When a Se_As-In_Ga pair in zinc-blende gallium(III) arsenide in No. 216 is calculated with r²SCAN, the lowest calculated energy vs. the NN pair (charge +1, separation 4.7 Å) is 0.10 eV. We ran r²SCAN on a Zr_Hf-In_Hf pair in monoclinic hafnium dioxide and found that its lowest calculated energy vs. the NN pair (charge -1, separation 4.54 Å) is 0.01 eV. When a Te_P-O_P pair in zinc-blende gallium(III) phosphide is calculated with r²SCAN, the lowest calculated energy vs. the NN pair (charge +2, separation 5.45 Å) is 0.10 eV. When a C_N-Be_B pair in zinc-blende boron nitride is calculated with r²SCAN, the lowest calculated energy vs. the NN pair (charge -2, separation 2.99 Å) is -1.24 eV.